Li3LaPBi (space group #156)
functional: GW (G₀W₀@PBE)
calculated band gap Eg: 0.4 eV

Hf2GeO6 (space group P-3m1)
functional: HSE06
calculated band gap Eg: 3.6 eV

In4GaSb5 (space group R3m), at 1.5 GPa
functional: PBE
calculated band gap Eg: 0.0 eV
measured: Ga0.2In0.8Sb (alloy, F-43m) at ambient pressure: band gap = 0.23 eV (polycrystal, 300 K, electrical and optical)

Mo4SSeTe6 (space group Pm), +0.75% uniaxial strain along [010]
functional: rev-vdW-DF2
calculated band gap Eg: 0.6 eV